Within B2GP-PLYP-D3(BJ)//ωB97X-D3(BJ), the gas-phase dissociative ionization e⁻ + GaMe2(NCO) → GaMe2⁺ + NCO + 2 e⁻ (remark: not checked against measurements) is found to have a 0 K thermochemical limit for the reaction of 10.71 eV.
the gas-phase dissociative ionization e⁻ + Sn(allyl)Cl3 → SnCl3 + allyl⁺ + 2 e⁻ was studied in PBE0-D3(BJ)//ωB97X-D3(BJ) (remark: not checked against measurements), where its 0 K thermochemical limit for the reaction equals 10.29 eV.
the gas-phase dissociative ionization e⁻ + AlH(NH2)2 → Al(NH2)2⁺ + H + 2 e⁻ was studied in B2GP-PLYP-D3(BJ)//ωB97X-D3(BJ) (remark: not checked against measurements), where its 0 K thermochemical limit for the reaction equals 10.25 eV.
Within B2GP-PLYP-D3(BJ)//ωB97X-D3(BJ), the gas-phase dissociative ionization e⁻ + AlH2(NEtMe2) → AlH2⁺ + NEtMe2 + 2 e⁻ (remark: not checked against measurements) is found to have a 0 K thermochemical limit for the reaction of 8.23 eV.
Within PBE0-D3(BJ)//ωB97X-D3(BJ), the gas-phase dissociative ionization e⁻ + MoOCl(NEt2) → MoCl(NEt2) + O⁺ + 2 e⁻ (remark: not checked against measurements; a ground state's spin is unsure) is found to have a 0 K thermochemical limit for the reaction of 20.14 eV.
the electron-induced ion-pair dissociation of gaseous LaCl₃(C₂H₄) into C₂H₄⁺ and LaCl₃⁻ was studied in ωB97M-V//ωB97X-D3(BJ) (remark: not checked against measurements), where its 0 K thermochemical limit for the reaction equals 9.56 eV.
the gas-phase dissociative electron attachment e⁻ + WF(NH2) → WF + NH2⁻ was studied in B2GP-PLYP-D3(BJ)//ωB97X-D3(BJ) (remark: not checked against measurements; a ground state's spin is unsure), where its 0 K thermochemical limit for the reaction equals 3.97 eV.
Within ωB97M-V//ωB97X-D3(BJ), the production of PF₃⁻ plus RhH(PF₃) by dissociative attachment of a free electron to vapor-phase RhH(PF₃)₂ (remark: not checked against measurements) is found to have a 0 K thermochemical limit for the reaction of 1.81 eV.
Within r2SCAN-D4//ωB97X-D3(BJ), the ionizing collision of an electron with a free InBr₂I molecule producing InBrI + Br⁺ + 2e (remark: not checked against measurements) is found to have a 0 K thermochemical limit for the reaction of 14.91 eV.
the gas-phase ion-pair formation e⁻ + GaH(NMe2)2 → Ga(NMe2)2⁺ + H⁻ + e⁻ was studied in r2SCAN-D4//ωB97X-D3(BJ) (remark: not checked against measurements), where its 0 K thermochemical limit for the reaction equals 8.98 eV.
Within ωB97M-V//ωB97X-D3(BJ), O⁻ production by DEA to gas-phase TeOBr₂ with TeBr₂ as the neutral fragment (remark: not checked against measurements) is found to have a 0 K thermochemical limit for the reaction of 1.92 eV.
dissociative electron attachment to gas-phase SiF₂(OSiH₃) producing SiF₂⁻ and SiH₃O was studied in PBE0-D3(BJ)//ωB97X-D3(BJ) (remark: not checked against measurements), where its 0 K thermochemical limit for the reaction equals 3.18 eV.
Within r2SCAN-D4//ωB97X-D3(BJ), the gas-phase dissociative ionization e⁻ + SiMe2(OiPr) → SiMe(OiPr) + CH3⁺ + 2 e⁻ (remark: not checked against measurements) is found to have a 0 K thermochemical limit for the reaction of 12.43 eV.
F⁻ production by DEA to gas-phase WO₂F with WO₂ as the neutral fragment was studied in PBE0-D3(BJ)//ωB97X-D3(BJ) (remark: not checked against measurements), where its 0 K thermochemical limit for the reaction equals 2.97 eV.
Within r2SCAN-D4//ωB97X-D3(BJ), the gas-phase dissociative ionization e⁻ + c-C4H3F5 → C4H2F5⁺ (SMILES FC1[CH]C(F)(F)C1(F)F) (rearranged) + H + 2 e⁻ (parent molecule: 1,1,2,2,3-pentafluorocyclobutane) is found to have a 0 K thermochemical limit for the reaction of 12.09 eV.
the gas-phase dissociative ionization e⁻ + SiMe3F → SiMe2F + CH3⁺ + 2 e⁻ was studied in CCSD(T)//ωB97X-D3(BJ) (remark: not checked against measurements), where its 0 K thermochemical limit for the reaction equals 13.86 eV.
Within CCSD(T)//ωB97X-D3(BJ), the gas-phase dissociative ionization e⁻ + Ga(OSiH3) → Ga⁺ + SiH3O + 2 e⁻ (remark: not checked against measurements) is found to have a 0 K thermochemical limit for the reaction of 11.09 eV.
Within B2GP-PLYP-D3(BJ)//ωB97X-D3(BJ), the gas-phase dissociative ionization e⁻ + Hmmp → CH3OCH2C(CH3)OH⁺ + CH3 + 2 e⁻ (parent molecule: 1-methoxy-2-methyl-2-propanol) (remark: this method's mean absolute error is over its lab check's limit) is found to have a 0 K thermochemical limit for the reaction of 9.43 eV.
Within ωB97M-V//ωB97X-D3(BJ), the gas-phase ion-pair formation e⁻ + CuCp(C2Me2) → Cu(C2Me2)⁺ + Cp⁻ + e⁻ (C2Me2: 2-butyne) (remark: not checked against measurements) is found to have a 0 K thermochemical limit for the reaction of 7.35 eV.
ion-pair production in the gas phase (e + ZrHF₂ → ZrHF⁺ + F⁻ + e) was studied in B2GP-PLYP-D3(BJ)//ωB97X-D3(BJ) (remark: not checked against measurements), where its 0 K thermochemical limit for the reaction equals 10.64 eV.
Within B2GP-PLYP-D3(BJ)//ωB97X-D3(BJ), dissociative ionization of gaseous Pt(CO)₂(NH₃) to Pt(CO)₂⁺ + NH₃ + 2e⁻ by electron impact (remark: not checked against measurements) is found to have a 0 K thermochemical limit for the reaction of 9.67 eV.
the gas-phase ion-pair formation e⁻ + HfF(NMe2)2 → Hf(NMe2)2⁺ + F⁻ + e⁻ was studied in ωB97M-V//ωB97X-D3(BJ) (remark: not checked against measurements), where its 0 K thermochemical limit for the reaction equals 9.19 eV.
Within r2SCAN-D4//ωB97X-D3(BJ), dissociative electron attachment to gas-phase VO₂(OH) producing VO₂⁻ and OH (remark: not checked against measurements) is found to have a 0 K thermochemical limit for the reaction of 2.75 eV.
the gas-phase dissociative electron attachment e⁻ + TiF3(NMe2) → TiF3 + NMe2⁻ was studied in r2SCAN-D4//ωB97X-D3(BJ) (remark: not checked against measurements), where its 0 K thermochemical limit for the reaction equals 2.87 eV.
Within B2GP-PLYP-D3(BJ)//ωB97X-D3(BJ), the gas-phase dissociative electron attachment e⁻ + ZrCpBr3 → ZrCpBr2 + Br⁻ (remark: not checked against measurements) is found to have a 0 K thermochemical limit for the reaction of 0.94 eV.
Within CCSD(T)//ωB97X-D3(BJ), the gas-phase dissociative electron attachment e⁻ + GeMe(OMe) → Ge(OMe)⁻ + CH3 (remark: not checked against measurements) is found to have a 0 K thermochemical limit for the reaction of 2.12 eV.
Within PBE0-D3(BJ)//ωB97X-D3(BJ), ion-pair production in the gas phase (e + SbH₂Br → SbH₂⁺ + Br⁻ + e) (remark: not checked against measurements) is found to have a 0 K thermochemical limit for the reaction of 8.19 eV.
the gas-phase dissociative ionization e⁻ + FeCp(SiH3)(CO)2 → FeCp(CO)2 + SiH3⁺ + 2 e⁻ was studied in ωB97M-V//ωB97X-D3(BJ) (remark: not checked against measurements; the double hybrid and the other functionals disagree), where its 0 K thermochemical limit for the reaction equals 10.47 eV.
the ionizing electron–TiCl(NH₂) collision producing TiCl + NH₂⁺ + 2e in the gas phase was studied in CCSD(T)//ωB97X-D3(BJ) (remark: not checked against measurements), where its 0 K thermochemical limit for the reaction equals 15.32 eV.
ion-pair production in the gas phase (e + CFBrI₂ → CBrI₂⁺ + F⁻ + e) was studied in PBE0-D3(BJ)//ωB97X-D3(BJ) (remark: not checked against measurements), where its 0 K thermochemical limit for the reaction equals 8.51 eV.
Within B2GP-PLYP-D3(BJ)//ωB97X-D3(BJ), the gas-phase dissociative ionization e⁻ + NMe2 → NMe⁺ (rearranged) + CH3 + 2 e⁻ (parent molecule: dimethylaminyl radical) (remark: not checked against measurements) is found to have a 0 K thermochemical limit for the reaction of 10.59 eV.
Within ωB97M-V//ωB97X-D3(BJ), the gas-phase dissociative ionization e⁻ + iPrOH → OiPr⁺ (rearranged) + H + 2 e⁻ (parent molecule: isopropanol) is found to have a 0 K thermochemical limit for the reaction of 9.98 eV.